DFT results

Within WC, antifluorite Na2Se is found to have a calculated widest DOS gap near the Fermi level EF of 1.983 eV and a calculated energy gap between occupied and unoccupied states of 1.983 eV.

Within HSE, FrAuCl3 (I4/mmm) is found to have a calculated widest DOS gap near the Fermi level EF of 2.012 eV and a calculated energy gap between occupied and unoccupied states of 1.966 eV.

Within HSE, a selenium-on-arsenic substitution in IrAsTe (P213) (1 in 8) is found to have a calculated widest DOS gap near the Fermi level EF of 1.134 eV and a calculated energy gap between occupied and unoccupied states of 0.000 eV.

Measurements on WO3 (P21/c) find a band gap of 2.6 eV (bulk). Within GGA-PBEsol, WO3 (P-421m) (remark: doubtful) is found to have a calculated widest DOS gap near the Fermi level EF of 1.078 eV and a calculated energy gap between occupied and unoccupied states of 1.078 eV.